boron-doped amorphous silica (4 B per 15 Si, Si30B8O72 supercell), reaction B-O + HF → B-F + H-O of one molecule with one B-O bond, for cleavage of one typical 1.36 Å bond between the B under attack (bound to 3 O) and the departing O (bound to 1 B and 1 Si, bond angle 145°); PBE0-D3(BJ) on r2SCAN+rVV10 geometries (remark: the glass is a bond-switching model); calculated band gap E_g at Γ of the pristine host (no molecule present) 8.25 eV; calculated band gap E_g of the simulation cell (Γ point, pre-reactive complex) 8.22 eV
bare C54 TiSi2(001) surface, reaction Hf(NMe2)4 → C8H23HfN4* + H* (by C-H scission; Hf(NMe2)4 = tetrakis(dimethylamido)hafnium) at a full inhibitor layer of butanal (bound by butanal → C4H7O* + H*; 3.8 per nm²), 1.57 nm² supercell, gas pressure 10 Pa; transition-state theory on optB88-vdW//r2SCAN+rVV10 (remark: not checked against measurements; a product has no bond to the surface, and might desorb; an unconfirmed saddle; assumes that the H is carried off; the inhibitors move aside, over an unknown barrier; the slab has a lower form; with estimated vibrations); log₁₀ of the net reaction rate per surface site (s⁻¹) at 150 °C, side reactions ignored -4.7; log₁₀ of the net reaction rate per surface site (s⁻¹) at 250 °C, side reactions ignored -5.1; log₁₀ of the net reaction rate per surface site (s⁻¹) at 350 °C, side reactions ignored -5.5
a Si dangling bond (backed by three C) near the interface of SiO2 on the polar faces of 4H-SiC (model 3), 0.6 Å into the 4H-SiC from interface 1, the Si face, (0001), of 4H-SiC against SiO2, total charge +1, reaction: Si-H + H on an anion → bare Si + H2; r²SCAN (remark: one path at one site in one model; the reactants have a lower arrangement; the same calculation in HSE06 missed its lab check); energy of the initial state relative to the neutral dangling bond alone, H2 in the gas and a hole at the valence edge of 4H-SiC -1.47 eV
a-InGaZnO4 (cooling rate 270 K/ps), In atom (with a share of the trapped electrons; neighbours O at 2.11, 2.14, 2.16 and 2.19 Å; nearest metal In at 2.85 Å; 4.11 Å from the defect) at interstitial H (charge -1; as a hydroxyl; nearest metals Ga at 2.2 Å, In at 2.6 Å, In at 2.6 Å, Zn at 2.9 Å and In at 3.4 Å); HSE06 on r2SCAN geometries (remark: such values missed their lab check, which had only other elements; a learned potential made the glass; it may ionize in a larger cell; metals trap two of the electrons, and in HSE06 such forms are almost never as stable as charge +1); ¹¹⁵In nuclear quadrupole coupling constant (C_Q) 185 MHz; asymmetry parameter of the nuclear quadrupole interaction 0.27
alpha-germanium, interstitial C, total spin moment of 0 μB in the 0 charge state and 1 μB in the -1 charge state; DD-r2SCAN (remark: the spin is unsure; a lower electronic state was found; such values missed their lab check); vertical optical transition energy for hole ionization at q = 0 0.70 eV
[Mn(NH2OH)(OH)(H2O)4]⁺ in aqueous solution, octahedral, sextet, ligand bound by 1 amine N, protonated at O on N; ligand, in any protonation state: hydroxylamine; ωB97M-V/SMD//B3LYP-D4 with no outer waters; Wiberg bond index between Mn and the amine N of the ligand 0.17; Mn–OH Wiberg bond index 0.27; smallest Wiberg bond order among the Mn–OH2 bonds 0.13; greatest Mn–O_w Wiberg index among the water ligands 0.14
gas-phase dissociation GaMe2(OCH2CF3)⁻ → GaMe(OCH2CF3) + CH3⁻; ωB97M-V//ωB97X-D3(BJ) (remark: not checked against measurements); reaction energy for dissociation at 0 K 3.49 eV
cyclo[CCHCHCHCHCH]* + O* → cyclo[CCCHCHCHCH]* + OH* on Mo(321); RPBE//rev-vdW-DF2; transition-state energy relative to the separately adsorbed reactants 1.21 eV
Ga2O3 in the amorphous state, O atom (neighbours Ga at 1.85 Å (which has 4 O), Ga at 1.89 Å (4 O), Ga at 2.05 Å (5 O); 3.57 Å from the defect) at an O vacancy (charge 0; the missing O was bonded to 2 Ga; nearest metals Ga at 1.3 Å, Ga at 1.6 Å, Ga at 3.0 Å, Ga at 3.5 Å and Ga at 3.7 Å), convolved with a 1 eV broadening function, energies calibrated on the observed peak of ZnO; LAK with a full core hole on r2SCAN geometries (remark: not checked against measurements; a learned potential made the glass; includes a lasting rearrangement of the glass); X-ray absorption cross-section σ at O K-edge peak 1 of 4 1.16 Mb; X-ray absorption cross-section σ at the 2nd of 4 O K-edge peaks 0.86 Mb; peak absorption cross section σ_peak at the oxygen K edge (3rd peak out of 4) 0.90 Mb; O K-edge absorption cross section at the 4th of 4 peaks 0.34 Mb
the gas-phase protolysis Rh(C2H4)2(acac) + HCOOH → Rh(C2H4)2(HCOO) + Hacac, Hacac: acetylacetone (enol), acac: acetylacetonate; PBE0-D3(BJ)//ωB97X-D3(BJ) (remark: the same calculation in ωB97M-V missed its lab check on transition metals' reaction enthalpies); heat of reaction ΔH at 298 K 43.1 kJ/mol
wurtzite AlN (space group P63mc), O on N's site next to a vacancy of N, in its lowest form at each charge; DD-r2SCAN (remark: not checked against measurements); relaxation volume ΔV_rel of the 0 charge state -0.2 Å³; formation energy sensitivity to equibiaxial tensile strain in the (001) plane for the defect with charge 0, ∂E_form/∂ε 43 meV/%; strain derivative of the defect formation energy for uniaxial stress along [100] (tensile strain positive), charge state 0, minimum over defect orientations -18 meV/%; highest slope of formation energy vs. tensile strain among defect orientations, uniaxial stress along [100], charge 0 82 meV/%
a-Si3N4 with 4.3 NH2/nm² and 4.3 NH/nm², reaction [C2H3O2]* + Ru(dmbd)(CO)3 → [C2H3O2]Ru(dmbd)(CO)2* + CO (Ru(dmbd)(CO)3 = tricarbonyl(2,3-dimethylbutadiene)ruthenium) at a full inhibitor layer of acetic acid (bound by AcOH + NH2* → C2H3O2* + NH3; 4.3 per nm²), 1.16 nm² supercell, gas pressure 10 Pa; transition-state theory on HSE06-D3(BJ)//r2SCAN+rVV10 (remark: not checked against measurements; from a constrained structure, not a true saddle; its edge-sharing tetrahedra may be unusually reactive; one patch of a glass that a learned potential made; the slab has a lower form; the true top may be higher; with estimated vibrations); log10 of the surface reaction rate constant relative to the adsorbed state, k in s⁻¹, T = 250 °C -8.1
CH3NCHC(ads) on CoSi(100) with Co/Si termination; optB88-vdW//rev-vdW-DF2 (remark: the same calculation in rev-vdW-DF2 missed its lab check); ΔE_f (vs. CH4(g), NH3(g), H2(g)) 2.88 eV
SiF2(CH3)2 adsorbed on W(110); optB88-vdW//rev-vdW-DF2 (remark: the same calculation in rev-vdW-DF2 missed its lab check on binding energies); ΔG of adsorption at 200 °C and a pressure of 10 Pa, harmonic adsorbate model 0.66 eV; ΔG of adsorption at 300 °C and a pressure of 10 Pa, harmonic adsorbate model 0.90 eV; ΔG of adsorption at 400 °C and a pressure of 10 Pa, harmonic adsorbate model 1.13 eV
the aqueous equilibrium [HfCl3(OH)3]²⁻ + Cl⁻ + H⁺ ⇌ [HfCl4(OH)2]²⁻ + H2O; DLPNO-CCSD(T)/CBS//B3LYP-D4 plus ωB97M-V/SMD solvation with no outer waters and a literature proton hydration energy (remark: not checked against measurements, and ωB97M-V/SMD's mean absolute error on binding constants is 8.1 log units); log_10 K (25 °C) 11.0
a-InGaO (In:Ga = 1:2), In atom (bonded to 5 O; 3.86 Å from the defect) at an O vacancy (charge 0; the missing O was bonded to 4 In; nearest metals In at 1.9 Å, In at 2.1 Å, In at 2.2 Å, Ga at 3.3 Å and In at 3.6 Å); r²SCAN (remark: not checked against measurements; a learned potential made the glass; with the core hole its sign may differ); In 1s XPS binding energy shift (initial-state approximation) referenced to the mean of all In sites in the defect-free film -0.13 eV; initial-state contribution to the In 1s binding energy shift, referenced to the same atom with no defect present -0.12 eV
inward migration of atomic nitrogen at the (111) surface of aluminum, N coverage 2.0 atoms/nm², from the most stable surface site to the most stable subsurface site up to 2.15 Å deep; BEEF-vdW + harmonic transition-state theory on rescaled rev-vdW-DF2 geometries and vibrations (remark: a lower route may have been missed); log₁₀ k (T = 200 °C, k in s⁻¹) 0.4; log₁₀ k (T = 300 °C, k in s⁻¹) 2.6; log₁₀ k (T = 400 °C, k in s⁻¹) 4.2
bare TiN(100), reaction [CHO2]* + Ru(tmm)(CO)3 → [CHO2]Ru(tmm)(CO)2* + CO (Ru(tmm)(CO)3 = tricarbonyl(trimethylenemethane)ruthenium) at a full inhibitor layer of HCOOH (bound by HCOOH → CHO2* + ½ H2; 5.6 per nm²), 1.78 nm² cell; rev-vdW-DF2//r2SCAN+rVV10 (remark: not checked against measurements); reaction energy from the separated reactants to the adsorbed products 1.54 eV; overall reaction energy, separated reactants to separated products 1.55 eV
the reaction Ru(C2H5)F4* → RuF4* + C2H5* on Al-terminated RuAl(100); r2SCAN+rVV10//rev-vdW-DF2 (remark: the same calculation in rev-vdW-DF2 missed its lab check; only an estimate, as no saddle converged); forward barrier E_a,fwd, referenced to the adsorbed reactant 1.61 eV
cubic Si (silicon) (space group Fd-3m), Ni replacing Si at the 90° Lomer dislocation, Burgers vector 1/2⟨110⟩, line along ⟨110⟩, glide plane (001), core structure: 5/7 ring, one defect per 15.4 Å of line; r²SCAN (remark: this method missed its lab check; the crystal between the cell's cores is strongly sheared); defect–dislocation interaction energy at E_F = E_g/2 above the VBM, attraction counted as positive, charge 0 at the core and -1 in bulk 1.13 eV; E_b to the dislocation (q = 0, E_b > 0 attractive) 1.10 eV; E_b to the dislocation (q = -1, E_b > 0 attractive) 1.07 eV
Bi single atom on pristine 1T-phase PtS2 monolayer, free-standing; HSE06+rVV10 on r2SCAN+rVV10 geometries (remark: not checked against measurements); energy barrier for passing through the monolayer from the landing site 3.14 eV
clean Cu(111), reaction [C2F3O2]* + HfCp(NMe2)3 → NMe2* + [C2F3O2]Hf(C5H5)(NMe2)2* (HfCp(NMe2)3 = (cyclopentadienyl)tris(dimethylamido)hafnium) at a full inhibitor layer of CF3COOH (bound by CF3COOH → C2O2F3* + ½ H2; 6.1 per nm²), in-plane cell area 1.48 nm²; rev-vdW-DF2//r2SCAN+rVV10 (remark: not checked against measurements; a surface atom is drawn up, over an unknown barrier); reaction energy from the separated reactants to the adsorbed products 0.49 eV
reaction SiH2N(CH3)2(a) → SiHN(CH3)2(a) + H(a) on IrSi(011), Si termination, b < a < c axis convention; harmonic transition-state theory on r2SCAN+rVV10//rev-vdW-DF2 (remark: the same calculation in rev-vdW-DF2 missed its lab check on barriers); base-10 logarithm of the forward reaction rate constant in s⁻¹ at 200 °C 7.2; base-10 logarithm of the forward reaction rate constant in s⁻¹ at 300 °C 8.2; base-10 logarithm of the forward reaction rate constant in s⁻¹ at 400 °C 8.9; log10 of the site-normalized backward rate constant in s⁻¹ at unit coverages, 300 °C 5.5
zinc blende gallium phosphide, interstitial Ru; DD-RSH-CAM (remark: a lower state may be missing; less sure for a partly filled d or f shell; a charge may not be stable; this method missed its lab check); trap level E_t − E_v (0/2-) 2.14 eV; trap depth E_c − E_t (0/2-) 0.17 eV